Calculated properties

At the BEEF-vdW level, Y2PtAg [Amm2] shows an enthalpy of formation of -0.76 eV atom⁻¹.
At the vdW-DF-cx level, CaLi<sub>2</sub>Na<sub>2</sub>P<sub>2</sub> [R-3m] (remark: doubtful: it includes the strain energy of another functional's geometry) shows an enthalpy of formation of -0.72 eV atom⁻¹.
At the PET-OMAD-S (machine-learned potential) level, GaInPSb [Cm] shows an enthalpy of formation of -0.16 eV atom⁻¹.
At the MACE-MPA-0 (machine-learned potential) level, CGeHf<sub>3</sub> [Cmcm] shows an enthalpy of formation of -0.83 eV atom⁻¹.
According to r2SCAN+D4, Ag<sub>2</sub>CsRbS<sub>2</sub> [P4mm] has an enthalpy of formation of -0.75 eV atom⁻¹.
At the r2SCAN level, Ba<sub>4</sub>I<sub>4</sub>SSe<sub>3</sub> [C2] shows an enthalpy of formation of -1.92 eV atom⁻¹.
According to HSE06, GaTaZr [Imma] has an enthalpy of formation of -0.37 eV atom⁻¹.
At the PBEsol level, Cs3Rb5Se4 [Pm] shows an enthalpy of formation of -1.05 eV atom⁻¹.